Computed values

cubic SrTiO3 in Pm-3m, Cd on Sr's site by DD-RSH-CAM -> distance from the Cd atom to its nearest neighbour, O (charge +2) 2.28 Å, displacement of the Cd atom from the lattice site (charge +2) 0.35 Å, distance from the Cd atom to its nearest neighbour, O (charge 0) 2.36 Å, displacement of the Cd atom from the lattice site (charge 0) 0.38 Å
ceria (CeO2) in Fm-3m, point defect Cd_Ce by DD-RSH-CAM (remark: this charge state isn't settled) -> distance from the Cd atom to its nearest neighbour, O (charge +4) 2.21 Å, displacement of the Cd atom from the lattice site (charge +4) 0.53 Å, distance from the Cd atom to its nearest neighbour, O (charge +1) 2.20 Å, displacement of the Cd atom from the lattice site (charge +1) 0.47 Å, distance from the Cd atom to its nearest neighbour, O (charge 0) 2.16 Å, displacement of the Cd atom from the lattice site (charge 0) 0.35 Å
ferroelectric lithium niobate in R3c, point defect Cd_Nb by DD-RSH-CAM -> distance from the Cd atom to its nearest neighbour, O (charge -3) 2.16 Å, displacement of the Cd atom from the lattice site (charge -3) 0.02 Å, distance from the Cd atom to its nearest neighbour, O (charge -5) 2.14 Å, displacement of the Cd atom from the lattice site (charge -5) 0.03 Å
HfZrO4 (HZO) in P21, point defect Cd_Hf, chemically ordered alloy by DFT-HSE06 -> distance from the Cd atom to its nearest neighbour, O (charge 0) 2.12 Å, displacement of the Cd atom from the lattice site (charge 0) 0.10 Å, distance from the Cd atom to its nearest neighbour, O (charge -2) 2.14 Å, displacement of the Cd atom from the lattice site (charge -2) 0.08 Å
orthorhombic MgZnO2 in Pmc21, point defect Cd_Zn, chemically ordered alloy by DFT-r2SCAN (remark: this charge state isn't settled) -> distance from the Cd atom to its nearest neighbour, O (charge +1) 2.12 Å, displacement of the Cd atom from the lattice site (charge +1) 0.17 Å